Formula  Space group  System  Functional  Result
Hf4C2SbTe  P-6m2  B substituting for C, 1 in 8  HSE06 hybrid DFT  ΔE_sub 0.37 eV
SnTiHf2S8  C2/m, no. 12  two-dimensional (2D) nanosheet, 1L nanosheet  r2SCAN+D3(BJ)  ΔE_f -1.38 eV per atom